DFT results

* WSb2O6 (space group P-1): r2SCAN shifted to the HSE06 gap long-wavelength index of refraction 2.30, optical permittivity ε_opt 5.30, index of refraction n for 589 nm light 2.42, static electronic birefringence 0.180, Δn(589 nm) 0.231, photon energy hν at the 1 per micron onset of direct absorption 3.26 eV [experiment: WSb2O6 (tungstibite, P21212): refractive index 2.58 (single crystal, at 589 nm, greatest principal value)]
* orthorhombic F₅NiSr (space group #19): r2SCAN+U shifted to the HSE06 gap photon energy hν at the 1 per micron onset of direct absorption 3.19 eV, computed absorption edge offset above E_g 0.11 eV, photon energy hν at the 10 per micron onset of direct absorption 3.36 eV, optical absorption coefficient for vertical transitions at a wavelength of 589 nm 0.00 per μm, theoretical maximum power conversion efficiency of a 0.5 μm thick solar cell from direct absorption 2.9 %
* monoclinic NSc₄ (space group #15): r²SCAN d ln μ/d ln V of the magnetic moment μ 1.21, bulk modulus −V(∂P/∂V) 76.7 GPa
* monoclinic CoIrRbS₃ (space group #11): r²SCAN mean Bader effective charge Q_B of Rb 0.82 e, mean Bader effective charge Q_B of Co 0.76 e, mean Bader effective charge Q_B of Ir 0.56 e, mean Bader effective charge Q_B of S -0.71 e
* Pd4BiAs3 (space group Imm2): r²SCAN absorptive part of the interband relative permittivity at 0.5 eV 80, absorptive part of the interband relative permittivity at 0.75 eV 66, absorptive part of the interband relative permittivity at 1 eV 58, absorptive part of the interband relative permittivity at 1.25 eV 46, absorptive part of the interband relative permittivity at 1.5 eV 33, absorptive part of the interband relative permittivity at 2 eV 23
* monoclinic La₆S₃SbSe₂ (space group #12): r2SCAN+rVV10 mean imaginary dielectric constant ε₂ due to interband transitions at wavelengths of 800 to 2500 nm 21
* tetragonal AgAu₄Sb₃Sr₂ (space group #115): r2SCAN+rVV10 total DOS at the Fermi energy calculated with SOC 0.33 per eV per atom
* C11H14ClNO2 (space group P21): r2SCAN+rVV10 distance between the nearest hydrogen and oxygen atoms 0.98 angstrom, distance between the nearest hydrogen and nitrogen atoms 1.02 angstrom, distance between the nearest carbon and hydrogen atoms 1.08 angstrom, distance between the nearest carbon and oxygen atoms 1.24 angstrom, nearest-neighbour C–C distance 1.39 angstrom, distance between the nearest carbon and chlorine atoms 1.74 angstrom
* hexagonal Ba₂Ga₃Mg₆ (space group #189): r²SCAN number of electrons in occupied 5p states per Ba atom 6.0, normalized first moment of the occupied Ba 5p projected density of states about E_F -13.61 eV, number of electrons in occupied 4s states per Ga atom 1.7, normalized first moment of the occupied Ga 4s projected density of states about E_F -5.81 eV, number of electrons in occupied 4p states per Ga atom 3.5, normalized first moment of the occupied Ga 4p projected density of states about E_F -1.31 eV
* orthorhombic AuNiPd₄ (space group #47): r²SCAN volume-normalized absorption cross section of a small nanosphere in water (400–700 nm) 17 μm²/μm³, volume-normalized absorption cross section of a small nanosphere in water (700–1350 nm) 3.8 μm²/μm³
* orthorhombic CaPdSi₂ (space group #71): r²SCAN ρλ product along the least favorable axis 49.7 ×10⁻¹⁶ Ω m²
* tetragonal BaCu₄S₂Se (space group #123): r²SCAN magnitude of the S quadrupole coupling constant 2.41 MHz, max. NQR freq. (S) 1.21 MHz
* K4ZnP2S8 (space group P-1): r2SCAN+rVV10 E_f -1.00 eV atom⁻¹
* monoclinic Ga₄In₅Sn (space group #8): r²SCAN (remark: metallic, and in good metals electrons carry most of the heat) bulk modulus divided by modulus of rigidity 5.10, longitudinal elastic wave velocity (v_l) 2.91 km/s, sound velocity v_T (shear mode) 1.15 km/s, average speed of sound 1.30 km/s, Debye temperature (Θ_D) 134 K, lower limit of lattice thermal conductivity 0.35 W/mK
* cubic CoIn₂La₆Ru (space group #225): r²SCAN La-5d N(E_F) per eV per La atom 0.76, La-4f N(E_F) per eV per La atom 0.11, Co-3d N(E_F) per eV per Co atom 0.23, Ru-4d N(E_F) per eV per Ru atom 0.28, In-5s N(E_F) per eV per In atom 0.013, In-5p N(E_F) per eV per In atom 1.34
* tetragonal BaBi₂Nb₂O₉ (space group #139): r²SCAN first-order pressure coefficient of the electronic gap 13.7 meV/GPa, computed derivative of the band gap with respect to ln V -1.68 eV, computed V(∂E_g^dir/∂V) -1.72 eV, bulk modulus −V(∂P/∂V) 123 GPa
* CrHI4 (space group C2/c): r2SCAN+U+rVV10 modulus of the Cr atomic spin moment with SO coupling 3.19 μB, total spin magnetic moment with spin-orbit coupling 3.02 μB per formula unit
* CrFe2Ni (space group I4/mmm): r²SCAN volume magnetization μ_0M 0.63 T, spin polarization at E_F -39 %
* NaMnFe2(PO4)3 (space group C2/c): r2SCAN+U magnitude of the Mn quadrupole coupling constant 23.5 MHz, max. NQR freq. (Mn) 6.41 MHz, EFG tensor eigenvalue V_zz for Fe 2.43 ×10²¹ V/m², Fe-site field-gradient asymmetry parameter 0.25
* orthorhombic NbPtRhTa (space group #47): r²SCAN optical dielectric constant (real part, 633 nm) 0.29, imaginary part of the dielectric constant at a wavelength of 633 nm 37
* orthorhombic InSn₃Y₂ (space group #65): r²SCAN DOS(E_F) 0.42 per eV per atom
* monoclinic Ba₂Co₃F₁₀ (space group #12): r2SCAN+U bulk modulus divided by modulus of rigidity 2.48, longitudinal elastic wave velocity (v_l) 4.73 km/s, sound velocity v_T (shear mode) 2.42 km/s, average speed of sound 2.71 km/s, Debye temperature (Θ_D) 337 K, lower limit of lattice thermal conductivity 0.93 W/mK
* triclinic C₁₂H₁₆O₄ (space group #2): r2SCAN+rVV10 electron effective mass for density of states calculations 3.3 m₀, conduction-band effective DOS at 300 K 1.5e+20 per cm³, energy difference between the first and second conduction bands 0.34 eV, effective mass of holes 12 m₀, DOS effective mass m*_DOS (holes) 12 m₀, effective DOS N_v (T = 300 K) 9.8e+20 per cm³
* cubic NRhTi₃ (space group #221): r²SCAN DOS(E_F) 0.66 per eV per atom
* C20H30Cl2MnN8O4 (space group P-1): r2SCAN+rVV10 distance between the nearest nitrogen and hydrogen atoms 1.04 angstrom, distance between the nearest carbon and hydrogen atoms 1.07 angstrom, distance between the nearest oxygen and nitrogen atoms 1.27 angstrom, distance between the nearest carbon and nitrogen atoms 1.32 angstrom, nearest-neighbour C–C distance 1.38 angstrom, distance between the nearest hydrogen and chlorine atoms 2.06 angstrom
* MnTaTe4 (space group C2/m): r2SCAN+rVV10 mean Bader effective charge Q_B of Mn 0.90 e, mean Bader effective charge Q_B of Ta 1.42 e, mean Bader effective charge Q_B of Te -0.58 e
* cubic Ca₆NSSn₂ (space group #225): r2SCAN+rVV10 11 component of the elastic stiffness tensor in Voigt notation 98.4 GPa, 12 component of the elastic stiffness tensor in Voigt notation 27.8 GPa, 44 component of the elastic stiffness tensor in Voigt notation 32.9 GPa
* C2H12Cl2N8O10Sr (space group P-1): r2SCAN+rVV10 24 component of the elastic stiffness tensor in Voigt notation 3.1 GPa, 25 component of the elastic stiffness tensor in Voigt notation -0.1 GPa, 26 component of the elastic stiffness tensor in Voigt notation -2.1 GPa, 34 component of the elastic stiffness tensor in Voigt notation 0.4 GPa, 35 component of the elastic stiffness tensor in Voigt notation 0.2 GPa, 36 component of the elastic stiffness tensor in Voigt notation -3.1 GPa
* rhombohedral In₃O₇P (space group #160): r²SCAN average electron effective mass 0.32 m₀
* BaAuAl (space group P4/nmm): r²SCAN absorptive part of the interband relative permittivity at 3 eV 7.5, absorptive part of the interband relative permittivity at 5 eV 4.3
* tetragonal Au₂MgSrZn (space group #119): r²SCAN number of electrons in occupied 5d states per Au atom 9.8, normalized first moment of the occupied Au 5d projected density of states about E_F -4.94 eV, number of electrons in occupied 3d states per Zn atom 10, normalized first moment of the occupied Zn 3d projected density of states about E_F -7.50 eV
* orthorhombic Bi₂CaO₈Ta (space group #65): r²SCAN 44 component of the elastic stiffness tensor in Voigt notation 52.2 GPa, 55 component of the elastic stiffness tensor in Voigt notation 71.3 GPa, 66 component of the elastic stiffness tensor in Voigt notation 28.8 GPa